## Ba2Bi3Li8Sb (Pm)
PBEsol results
volumetric mass density: 5.140 g/cm3
mean nearest-neighbor separation: 2.918 Å
a-axis lattice constant: 8.309 Å
b-axis length: 4.799 Å
lattice constant c: 9.171 Å
conventional-cell β: 107.6 °